Calculated properties

reaction CNH* → CN* + H* on Si-terminated ZrSi2(021) (axes c < a < b)
functional: r2SCAN+rVV10//rev-vdW-DF2
remark: the same calculation in rev-vdW-DF2 missed its lab check
forward activation barrier from the adsorbed reactant: 0.74 eV

tetragonal W₅Si₃ (space group #140), native Si interstitial, near-⟨001⟩ Si-Si split interstitial on the Si site
functional: r2SCAN + dilute-defect thermodynamics
remark: not checked against measurements
apparent defect formation energy at 300 °C, stoichiometric composition: 5.54 eV
Arrhenius formation energy at 300 °C in Si-rich material (0.2 at.% excess Si): 4.71 eV
Arrhenius formation energy at 300 °C in W-rich material (0.2 at.% excess W): 5.85 eV

hydroxylated monoclinic HfO2(-111), with 2.3 terminal OH and 2.3 bridging OH per nm², C atom (in C5H13O2Si; bonded to 2 H, C and Si) of the adsorbed product of the step O-H* + Si(nPr)(OMe)3 → O-Si(nPr)(OMe)2* + MeOH, coverage 0.76 per nm²
functional: HSE06 ΔSCF on r2SCAN+rVV10 geometries
remark: its lab check passed, but had no case like this; the product may have lower forms
C 1s core ionization energy (relative to the vacuum level of the surface with no adsorbate, calibrated using one experimental peak): 288.86 eV

Mn diffusion along the Cu(111)/N-terminated TiN(111) coincidence interface, coincidence-site match of 4:3 surface cells, θ = 30°, TiN strain -2.4%, -2.4%
functional: GGA-PBEsol
remark: the same calculation in r2SCAN missed its lab check; an idealized interface
segregation energy relative to the most stable site in bulk Cu (negative = favourable): -0.79 eV

gas-phase ion-pair formation e⁻ + Hhfac → CF3C(OH)CHCO⁺ + CF3⁻ + e⁻, parent molecule: hexafluoroacetylacetone (enol)
functional: PBE0-D3(BJ)//ωB97X-D3(BJ)
remark: not checked against measurements
thermodynamic energy threshold E_thr at 0 K: 9.04 eV

B-substituted tetragonal MoSi₂(110) (one Mo site, 4.6 Å below the Mo/Si-terminated surface), relaxed B position: off-site
functional: rev-vdW-DF2
remark: this method missed its lab check on pure metals; metastable, as the impurity lies lower away from the site
substitution energy E_sub with BH₃ gas minus 3/2 H₂ as the B reservoir and solid Mo as the Mo reservoir: 4.10 eV

amorphous In-Ga-Zn oxide (In:Ga:Zn = 2:1:1), O atom (bonded to 1 In, 1 Ga and 1 Zn at 1.80 to 2.10 Å), defect-free, quenched sample 1
functional: HSE06 on r2SCAN geometries
remark: such values missed their lab check; a learned potential made the glass
¹⁷O quadrupole coupling C_Q (eQV_zz/h): 4.61 MHz

the reaction SiCl3N(CH3)2* → SiCl2N(CH3)2* + Cl* on Si-terminated NiSi2(111)
functional: harmonic transition-state theory on optB88-vdW//rev-vdW-DF2
remark: the same calculation in rev-vdW-DF2 missed its lab check on barriers
log10 of the forward rate constant in s⁻¹ at 200 °C: 2.4
log10 of the forward rate constant in s⁻¹ at 300 °C: 3.9
log10 of the forward rate constant in s⁻¹ at 400 °C: 5.0
log10 of the backward rate constant in site⁻¹ s⁻¹ at 300 °C and unit coverages: -3.6
log10 of the reactive uptake coefficient per gas-surface collision at T = 300 °C: -7.4